First-principles data

Task: estimate the r²SCAN result for neutral platinum on the copper site in Cu₄Pd₄Pt (I4/mmm, no. 139) (simulation box of 27 atoms).
Answer: average outward relaxation of the first-neighbor shell around the defect 0.025 Å and maximum atomic displacement in the host lattice 0.056 Å

Task: estimate the r²SCAN result for Al₃FeZr₃Si₂ (P31m, no. 157).
Answer: unit-cell edge length a 6.597 Å and unit-cell parameter c 3.930 Å

Task: estimate the HSE06 result for InLuO₃(100) (Pnma, no. 62) (11.4 Å slab).
Answer: nearest-neighbor distance averaged over all atoms 2.110 Å, height difference between the highest and lowest nuclei in the film 10.12 Å and min. internuclear distance 2.063 Å

Q: What does PBEsol+D3 give for a sheet of Te2SeO7 (Pmn21) (2 layers)?
A: The VBM depth below vacuum is 7.72 eV.

Task: estimate the HSE06 result for Ca3Mg7Ag4 (C2/m).
Answer: average DOS within approximately ±0.4 eV of the Fermi level 0.451 states/eV per atom

Task: estimate the optPBE-vdW result for NbGaO₄(010) (Pnc2, no. 30) (4.7 Å slab).
Answer: conduction band minimum below the vacuum level 5.29 eV

Q: What does r2SCAN-L give for neutral titanium on the arsenic site in AuTi₆As₂ (P31m, no. 157) (pure-element reservoirs, 27-atom supercell) (remark: doubtful: it includes the strain energy of another functional's geometry)?
A: The ΔE_f is 3.58 eV.

Q: What does PBEsol+SOC give for SnZnCoRh (F4̄3m, no. 216)?
A: The average DOS within approximately ±0.4 eV of the Fermi level is 0.581 states/eV per atom, the max. atomic spin moment m_s is 0.203 μ_B and the largest orbital moment magnitude on any atom is 0.014 μ_B.